Computed values

wurtzite AlN [P6_3mc], Mn_Al defect, charge +1, spin 3/2, about Cs symmetry, nucleus: Al with 4 N at 1.87 to 1.94 Å, 3.05 Å from the atom with the most spin, mean of 2 alike
functional: PBEsol on HSE06 geometries
remark: the isotropic part lacks core polarization
a_iso(²⁷Al): 4.50 MHz
axial part b of the aluminum-27 hyperfine interaction (A∥ = A_iso + 2b): 0.84 MHz

alpha-Al2O3, Ru_Al defect, charge +2, spin 3/2, about C3 symmetry, nucleus: Al with 6 O at 1.80 to 2.08 Å, 2.74 Å from the atom with the most spin
functional: DD-PBE0 on HSE06 geometries
remark: the isotropic part lacks core polarization
a_iso(²⁷Al): 0.31 MHz
axial part b of the aluminum-27 hyperfine interaction (A∥ = A_iso + 2b): 0.83 MHz